According to DFT (PBEsol), Cu$_2$Co [P-3m1, #164] (ε$_{biax}$ = +3% in the (0001) plane) has a (0001) out-of-plane strain of -1.952 %.

At the r²SCAN+D3(BJ) level, W2MoS2Se2Te2 [P3m1] (+3% biaxial strain in the (0001) plane) shows a (0001) out-of-plane strain of -1.128 %.